Calculated properties

crystal & symmetry & case & theory & remark & result \\
\hline
polar orthorhombic (Pca21) ZrO$_2$ with Ba on 3.12% of the cation sites and compensating vacancies on 1.56% of the O sites & - & (001) film at +1% biaxial strain, one quasi-random Zr31BaO63 cell & r²SCAN+rVV10 & not checked against measurements & unit-cell edge length a 5.344 Å; b-axis lattice parameter 5.113 Å; c-axis lattice constant 5.079 Å \\
an isolated pair of neutral O and Ta atoms & - & lowest electronic state found, relative to the separate atoms & scalar-relativistic Hartree-Fock & not checked against measurements & potential energy of interaction with the atoms 0.2 Å apart 9165.9 eV; potential energy of interaction with the atoms 0.25 Å apart 5599.8 eV; potential energy of interaction with the atoms 0.3 Å apart 3636.0 eV; potential energy of interaction with the atoms 0.35 Å apart 2427.9 eV; potential energy of interaction with the atoms 0.4 Å apart 1667.3 eV; potential energy of interaction with the atoms 0.45 Å apart 1180.8 eV \\
bare (110) face of tungsten & - & reaction [C2H5O]* + Mo(PhEt)2 → [C2H5O]Mo(PhEt)* + PhEt (Mo(PhEt)2 = bis(ethylbenzene)molybdenum) at a full inhibitor layer of ethanol (bound by EtOH → C2H5O* + ½ H2; 6.7 per nm²), 1.48 nm² cell, gas at 10 Pa & transition-state theory on rev-vdW-DF2//r²SCAN+rVV10 & not checked against measurements; from a constrained structure, not a true saddle; its electronic state is in doubt; with estimated vibrations & base-10 logarithm of the unimolecular rate constant from the adsorbed state in s⁻¹ at 250 °C -43.2 \\
the gas-phase dissociation CoCl2(OH2)⁺ → CoCl(OH2)⁺ + Cl & - & - & ωB97M-V//ωB97X-D3(BJ) & not checked against measurements & dissociation energy D_0 1.72 eV \\
w-Al$_{0.67}$Sc$_{0.33}$N:B with B at 16.7% of cation sites & - & (0001) film at +3% biaxial strain, one quasi-random Al24Sc16B8N48 cell & r²SCAN & not checked against measurements & unit-cell edge length a 3.317 Å; c-axis lattice constant 4.708 Å \\
free-standing Hf$_{0.5}$Zr$_{0.5}$O$_2$ slab (parent phase: tetragonal P42/nmc, orientation: (100), cation layers: 7) & - & indexed on a 3.6 × 3.6 × 5.2 Å cell, Hf and Zr in alternate planes, bare & r²SCAN on r²SCAN+rVV10 geometries & not checked against measurements; the film left that phase as it relaxed, and what it became depends on the search & slab energy in excess of the bulk crystal divided by the total area of both surfaces 1.533 J m-2; energy with respect to the bulk monoclinic (P21/c) phase 620.8 meV per cation; absolute value of the vacuum-level discontinuity across the film 0.00 eV \\
NH3 adsorbed on bare Ni(111) & - & coverage 1.20 per nm², intact & r²SCAN+rVV10 & - & q$_{ads}$ (Bader, net) 0.12 e; Φ(with adsorbate) − Φ(without adsorbate) -1.06 eV; absolute Hirshfeld spin moment of the adsorbate 0.02 Bohr magnetons \\
monoclinic hafnia & P2$_1$/c & Co atom occupying a Hf lattice site, net spin 3 μB at charge +2 and 2 μB at charge +1, in a metastable form at charge +2 & HISS & the same atoms are lower as another defect; the spin is unsure; the host also self-traps holes; such barriers missed their lab check, and real ones can be far lower & classical barrier for hole capture at charge state +1 (configuration-coordinate diagram) 0.09 eV \\
4H-silicon carbide & - & Co interstitial defect, in its lowest form at each charge & HSE06 & not checked against measurements & CTL (+1/-1) referenced to the valence band edge, cell volume changed hydrostatically by -1.5% 2.007 eV; CTL (+1/-1) referenced to the valence band edge, cell volume changed hydrostatically by +1.5% 2.012 eV; thermodynamic transition level ε(+1/-1) relative to the valence band maximum under -2% biaxial strain in the (001) plane 1.867 eV; thermodynamic transition level ε(+1/-1) relative to the valence band maximum under +2% biaxial strain in the (001) plane 1.958 eV; thermodynamic transition level ε(+1/-1) relative to the valence band maximum, uniaxial stress along [100] giving -1% strain 1.930 eV; thermodynamic transition level ε(+1/-1) relative to the valence band maximum, uniaxial stress along [100] giving +1% strain 1.982 eV \\
In$_2$O$_3$ in the amorphous phase & - & In atom (bonded to 5 O and 1 H; to 6 O without the defect; 2.03 Å from the defect) at an O vacancy holding one H (charge +1; as H on metal; the missing O was bonded to 4 In; nearest metals In at 2.0 Å, In at 2.1 Å, In at 2.4 Å, In at 2.4 Å and In at 3.7 Å) & r²SCAN & such values missed their lab check, which had only other elements; a learned potential made the glass & C_Q(¹¹⁵In) 95 MHz; EFG tensor asymmetry 0.85 \\
transition state in the aqueous cleavage of the Ge-H bond of GeH(GeH3)2-H (a cluster model of germanium) by water & - & no further explicit waters, etchant at 1 mol/L, direct path with no adduct; at this point: Ge-O forms, Ge-H breaks and H transfer & ωB97M-V/SMD//B3LYP-D4 & - & bond order (Wiberg) of the Ge–H linkage to the departing fragment 0.30; central Ge atomic charge (IAO) 0.42 e; IAO atomic charge on the departing H atom -0.44 e; forming-bond Ge–O Wiberg index 0.43 \\
N_Si–H complex near the Si(001)/Al$_2$O$_3$ interface & - & 3.5 Å into the Si from interface 1, the upper (001) face of Si against Al2O3 & HSE06 & one site in one model; this method missed its lab check & 29Si isotropic hyperfine interaction at the main spin-bearing atom, charge state -1 -255.1 MHz \\
polar o-HfO$_2$ with 6.25% of the cations replaced by Ti & - & (111) film at -3% biaxial strain, one quasi-random Hf30Ti2O64 cell, single domain, axis 1 the long one and 3 along the polarization as counted from fluorite & PBEsol & not checked against measurements & d$_{33}$,eff of a clamped film along the film normal -2.50 pm/V \\
Mg segregant at the Ti-terminated Cu(111)/TiN(111) coincidence interface & - & one solute atom per 0.66 nm², matched at 4:3 surface cells, rotated by 30°, TiN strained by -2.4% and -2.4% & RPBE & not checked against measurements; an idealized interface, with no sites tried inside the TiN & solute binding energy at the most stable site relative to a substitutional site in bulk Cu, negative if bound -0.06 eV \\
h-BN & P63/mmc & interstitial Pt, in the growth that favours it most, with chemical potentials relative to the elements of 0 eV for Pt & r²SCAN+rVV10 with HSE06 band edges & a lower state may be missing; the defect may not keep this charge in a larger cell; an unsure finite-size correction; not checked against measurements & E$_{form}$ at the VBM (q = +3) 3.29 eV \\
wurtzite AlN with Zn on 8.33% of the cation sites and Hf on 8.33% of the cation sites & - & (0001) film at 0% biaxial strain, one quasi-random Al40Zn4Hf4N48 cell & r²SCAN & not checked against measurements & ε$_⊥$(0) relative to c at fixed strain 8.58; static dielectric tensor component ε$_{33}$ at fixed strain 11.41 \\